Computed values

non-crystalline In–Ga–Zn oxide with [In]:[Ga]:[Zn] = 2:1:2, O atom (bonded to 1 Ga and 3 Zn; 3.44 Å from the defect) at interstitial H (charge -1; as a hydroxyl; nearest metals Zn at 2.4 Å, Zn at 2.5 Å, In at 2.7 Å, In at 2.9 Å and In at 3.0 Å) / r²SCAN (remark: not checked against measurements; a learned potential made the glass; it may ionize in a larger cell; metals trap two of the electrons, and in HSE06 such forms are almost never as stable as charge +1; includes a lasting rearrangement of the glass; without the cell's charged background, about 0.2 eV higher per unit of positive charge; with the core hole its sign may differ) / initial-state O 1s core-level shift (CLS) from the mean O binding energy in the defect-free film -0.19 eV / initial-state O 1s core-level binding energy shift relative to the same atom in the defect-free structure -0.24 eV
Pd5/Pt(111), lowest form found, unreacted with the surface / RPBE (remark: the same calculation in r2SCAN+rVV10 missed its lab check) / island binding energy per atom with respect to well-separated adatoms (> 0 if bound) 0.14 eV / ΔE for detaching one adatom to infinite separation on the surface 0.25 eV / binding energy per atom relative to free atoms (positive = bound) 2.82 eV / E_frag (3 + 2 atoms, fragments adsorbed) 0.34 eV
Li-Ga co-doped wurtzite ZnO with 16.7% Li and 16.7% Ga on the cation sites, stress-free, one quasi-random Zn32Li8Ga8O48 cell / HSE06 on r²SCAN+rVV10 geometries (remark: this method missed its lab check) / calculated Eg (counting any defect levels) 2.24 eV
Si(111)(2×2) + 10.4 Br/nm², adsorbed on the bare adatom–rest-atom surface, removal of one surface atom as SiBr3(g), 1.53 nm² cell / RPBE//r²SCAN+rVV10 (remark: not checked against measurements; a rebuilt layer, which a real surface needn't reach; an upper bound) / minimum removal energy over the sites sampled, any ligands coming from the surface 0.76 eV
Si2H6 on Co/Si-terminated CoSi(100) with 8.5 preadsorbed Cl atoms/nm², 1.17 nm² cell / optB88-vdW//rev-vdW-DF2 (remark: the same calculation in rev-vdW-DF2 missed its lab check on clean surfaces; the surface itself rearranges; it may split as it lands; an adsorbed state may be short-lived; it binds differently on the clean surface) / change in E_ads with respect to the pristine surface (positive = less strongly bound) 1.65 eV
amorphous Ga-Zn-O with Ga:Zn = 1:5, O atom (bonded to 1 Ga and 3 Zn; 3.93 Å from the defect) at interstitial H (charge +1; as a hydroxyl; nearest metals Zn at 2.3 Å, Zn at 2.5 Å, Zn at 2.5 Å, Zn at 2.6 Å and Zn at 2.7 Å) / r²SCAN (remark: not checked against measurements; a learned potential made the glass; without the cell's charged background, about 0.2 eV higher per unit of positive charge; with the core hole its sign may differ) / initial-state O 1s core-level shift (CLS) from the mean O binding energy in the defect-free film -0.33 eV / initial-state O 1s core-level binding energy shift relative to the same atom in the defect-free structure 0.13 eV
bare β-Ga2O3(010), ordered monolayer of the carboxylic acid C5H10O2 (R-COOH → RCOO* + H*, R = butyl, H* on a surface anion), 1.46 molecules per nm², 1 per cell / BEEF-vdW on rev-vdW-DF2 geometries (remark: not checked against measurements; the uncoated surface has a lower, rebuilt form) / SAM formation energy per molecule vs the unfunctionalized surface and gas-phase precursor (negative if exothermic) -3.03 eV
gallium arsenide (GaAs) in No. 216, As replacing Ga at a full screw dislocation, Burgers vector 1/2⟨110⟩, line along ⟨110⟩, core structure: glide set, reconstructed with a double period, one defect per 16.0 Å of line / r²SCAN (remark: this method missed its lab check in Si) / defect–dislocation binding energy at EF = EV + 0.14 eV, positive for attraction 1.26 eV / defect–dislocation binding energy at EF = EV + 0.79 eV, positive for attraction 1.68 eV